When an N atom (bonded to 3 Al of the surface) of reacted NO (split into N (on Al) and O (on Al)) on pristine Al(111) (at a coverage of 0.91/nm²) is calculated with PBEsol ΔSCF on r2SCAN+rVV10 geometries (remark: its lab check passed, but had no case like this; other products may be lower), the core-level N 1s binding energy (from the Fermi level, calibrated to one measured line) is 395.83 eV.

We ran LAK on r2SCAN geometries on a Zn atom (bonded to 4 O; 2.35 Å from the defect) at interstitial H (charge +1; as a hydroxyl; nearest metals Zn at 2.3 Å, Zn at 2.4 Å, Zn at 2.6 Å, In at 2.8 Å and Zn at 3.0 Å) in amorphous In-Ga-Zn-O (In:Ga:Zn = 5:1:3) (remark: such values missed their lab check; a learned potential made the glass; the sign means little, as η is near 1) and found that its quadrupole coupling C_Q of ⁶⁷Zn is -22.2 MHz.

We ran r2SCAN on one added atom of tungsten in NbB2 [P6/mmm] (B-site kick-out, with the displaced B kept in the cell) and found that its magnetic moment of W is 0 μB, its relaxation volume is 27.9 Å³ and its shortest W-B distance is 2.03 Å.

We ran r2SCAN on r2SCAN+rVV10 geometries on a surface Ti atom (bonded to H and 8 Si; level with the adsorbate-free surface's top heavy atom) beside intact adsorbed SiH3(NiPr2) on bare (001) surface of C54-TiSi2 (at a coverage of 0.64/nm²) (remark: the thin slab distorts; the surface is metastable, as it has a lower form; a bond of the surface opens) and found that its Bader charge of Ti (ground state) is 1.27 e and its Bader charge of Ti (with the core hole, counting its charge) is 0.87 e.

When an O atom (in C6H5CoO; bonded to C) of the adsorbed product of the step CoCp(CO)2 → Co(C5H5)(CO)* + CO* on pristine Pt(111) (at a coverage of 0.94/nm²) is calculated with r2SCAN on r2SCAN+rVV10 geometries (remark: not fully relaxed in its magnetic state; the product may have lower forms), the Bader charge of O (ground state) is -1.14 e, the Bader charge of O (with the core hole, counting its charge) is -0.73 e and the adsorbate's gain of Bader electrons with the core hole (which overstates the charge transfer) is 0.87.

When the aqueous cleavage of the Si-N bond of SiF3-NHSi(CH3)3 (a cluster model of SiCN) by HF2⁻ (3 further explicit waters, etchant at 1 mol/L, associative path) is calculated with ωB97M-V/SMD//B3LYP-D4 (remark: this method missed its lab check; ωB97M-V's Si-N barriers are far below those from measured etch rates), the gas-phase electronic part of the Gibbs energy barrier at 25 °C is 23.8 kJ/mol, the continuum solvation part of the Gibbs energy barrier at 25 °C is 27.5 kJ/mol, the zero-point part of the Gibbs energy barrier at 25 °C is -13.6 kJ/mol, the thermal enthalpy part of the Gibbs energy barrier at 25 °C is 3.2 kJ/mol and the entropic (-TΔS) part of the Gibbs energy barrier at 25 °C is -8.6 kJ/mol.

We ran HSE06 on an O vacancy with added Cl near the interface of SiO2 on Si0.75Ge0.25(001) strained to Si (d_int = 0.3 Å (in Si0.75Ge0.25, from interface #1)) (remark: one site in one model; one charge is only metastable; this method missed its lab check) and found that its transition level above valence band of Si0.75Ge0.25 (+1/0) is 0.94 eV.

We ran RPBE//r2SCAN+rVV10 on the reaction OMe* → H2C=O* + H* (ligand's decomposition on a metal; following MeOH → OMe* + H) on bare Ir(111) surface (lateral cell area of 1.02 nm²) (remark: not checked against measurements) and found that its reaction energy is 0.01 eV and its reaction energy (to the product, at the best site found) is -0.07 eV.

We ran optB88-vdW//rev-vdW-DF2 on Ni(CO)4* dissociation to Ni(CO)3* and CO* on the Si-terminated NiSi2(111) surface at a precoverage of 5.2 H nm⁻² (lateral cell area: 1.15 nm²) (remark: the same calculation in rev-vdW-DF2 missed its lab check on clean surfaces' barriers; any barrier to entering the layer is left out) and found that its energy of the transition state relative to the gas-phase reactant is -0.03 eV.

When SiMe2(NMe2)2 adsorbed on amorphous HfO2 with 6.7 F per nm² (coverage 0.84 per nm², intact) is calculated with RPBE-D3//r2SCAN+rVV10 (remark: not checked against measurements; one small patch, and a learned potential made the glass; the surface is metastable, as it has a lower form), the adsorption energy (negative if bound) is -1.63 eV.

We ran PBEsol at r2SCAN's lattice on Hf on Y's site next to N on O's site in cubic Y2O3 [Ia-3] (charge -1, C1 symmetry) and found that its bond length N-Hf (at the defect) is 2.044 Å.

When a substitutional Mg impurity at the Al site next to a substitutional Mg impurity at the Al site (Mg_Al–Mg_Al) in sapphire (Al2O3) (charge 0, spin 1, about Ci symmetry, nucleus: O with 4 Al at 1.87 to 2.04 Å, 2.51 Å from the atom with the most spin, mean of 2 alike) is calculated with r2SCAN on HSE06 geometries (remark: in a test radical the isotropic part was over 25% off the all-electron value), the isotropic ¹⁷O hyperfine coupling a is -11.0 MHz and the axial ¹⁷O hyperfine coupling b (A∥ = a + 2b) is -12.6 MHz.

We ran rev-vdW-DF2 with HSE06 band edges on a K interstitial defect (K_i) in rutile GeO2 (μi = μi(pure element) for every species) (remark: a lower state may be missing; not checked against measurements) and found that its formation energy with Fermi level in mid gap is 6.06 eV and its most stable charge with Fermi level in mid gap is 1 e.

We ran DD-r2SCAN on a substitutional Ti impurity at the Al site (Ti_Al) in rhombohedral LaAlO3 [R-3c] (net magnetization 0 μB (q = +1), 1 μB (q = 0)) (remark: such values missed their lab check) and found that its vertical emission energy if radiative (electron capture at charge +1) is 0.77 eV, its vertical photoionization energy (electron release from charge 0) is 2.93 eV, its vertical emission energy if radiative (hole capture at charge 0) is 3.31 eV and its vertical photoionization energy (hole release from charge +1) is 5.48 eV.

We ran r2SCAN+rVV10 on CaTiO3 (perovskite, 8 f.u.) with 1 Bi-for-Ca and 1 Na-for-Ca substitutions (unstressed, most stable arrangement identified, Pm space group, pseudo-cubic notation with a ≤ b ≤ c) (remark: not checked against measurements; the perovskite cell's tilts and polarity may come from its cation order; the cell is polar, so this may be a frozen ferroelectric's response; includes local shifts around the defects) and found that its ionic polarization from formal charges is 12.2 μC/cm².

When one P atom on free-standing monolayer 1H-WS2 with two S vacancies, one in each face and as close as they can be (where it lands) is calculated with r2SCAN+rVV10, the harmonic wavenumber of the guest with the sheet held still (highest mode) is 378 cm-1, the harmonic wavenumber of the guest with the sheet held still (2nd highest mode) is 375 cm-1 and the harmonic wavenumber of the guest with the sheet held still (3rd highest mode) is 374 cm-1.

We ran r2SCAN on an O atom (bonded to 1 In and 3 Zn at 1.91 to 2.22 Å) in amorphous In-Zn-O with In:Zn = 1:2 (defect-free, melt-quenched sample 5) (remark: such values missed their lab check; a learned potential made the glass) and found that its quadrupole coupling C_Q of ¹⁷O is 2.11 MHz and its field-gradient asymmetry η is 0.41.

When Ir dissolved in MoP [P-6m2] (chemical-potential range limited by precipitation of the pure elements or by vacancies forming spontaneously, without other compounds as competing phases) is calculated with r2SCAN (remark: this method missed its lab check; this route is in doubt), the equilibrium activation energy of diffusion by Mo vacancies, from its most stable site (Mo-rich) is 5.88 eV, the equilibrium activation energy of diffusion by P vacancies, from its most stable site (Mo-rich) is 4.13 eV, the equilibrium activation energy of diffusion by Mo vacancies, from its most stable site (P-rich) is 4.47 eV and the equilibrium activation energy of diffusion by P vacancies, from its most stable site (P-rich) is 8.37 eV.

We ran r2SCAN on HSE06 geometries on substitutional S next to substitutional Au (S_Si–Au_Si) in Si (charge 0, spin 1/2, about Cs symmetry, nucleus: Au with 3 Si at 2.35 to 2.38 Å and 1 S at 2.77 Å, part of the defect and with the most spin) and found that its net spin on the atom (in its Voronoi cell) is 0.194 electrons.

We ran PBEsol on the band of the N-H stretch of weakly hydrogen-bonded NH bonded to Hf and Si (one mode per cell) at the reacting site before the step N-Hf(NH2)(NMe2)2* + NH3 → N-Hf(NH2)2(NMe2)* + HNMe2 (earlier: Hf(NMe2)4 binds at N-H and loses NMe2 as HNMe2, then NH3 replaces the grafted group's NMe2 with NH2, releasing HNMe2) on β-Si3N4(0001) covered with NH2 (6.0 nm⁻²) and NH (6.0 nm⁻²) (A_cell = 1.5 nm²) and found that its mean length of the stretching bonds is 1.024 Å.

When the polar Pca2₁ phase of ZrO2 with 6.25 cat.% Al and H on 3.12% of anion sites (zero stress, single Zr30Al2O62H2 SQS cell, homogeneous polarization switching with polar and spacer layers interchanged) is calculated with PBEsol (remark: not checked against measurements), the switching barrier is 39.0 meV per formula unit, the energy of the reversed state relative to the start, with the dopants left in place is 29.4 meV per formula unit and the spontaneous polarization (half the charge switched along c) is 47.2 μC/cm².

When SiH3SiH2 adsorbed on Ru/Si-terminated CsCl-type RuSi(110) precovered with 3.1 PF3 per nm² (lateral cell area: 0.97 nm²) is calculated with rev-vdW-DF2 (remark: this method missed its lab check on clean surfaces; an adsorbate has partly split), the formation energy (against SiH4(g) and H2(g)) is -2.01 eV.

We ran r2SCAN on a free-standing (110) nanofilm (thickness 0.57 nm) of CuAl2 [I4/mcm] (5 atomic planes, both surfaces truncated at the Al plane 1.35 Å above the next Al plane, ordered array of 4.9 N adatoms per nm² on the upper surface, current in the [1-1-1] direction at 300 K) (remark: not checked against measurements) and found that its ratio to the clean film's ballistic conductance (along the same crystal direction) is 0.824.

When a 2-atom Pd cluster on bare cubic TaN(100), distorted (lowest form found, unreacted with the surface) is calculated with r2SCAN+rVV10 (remark: this method missed its lab check; the slab's magnetism may be an artefact; this method wrongly makes the bulk metal magnetic; a soft, vacancy-free slab, unlike the real crystal), the energy per atom relative to the bulk metal is 0.92 eV.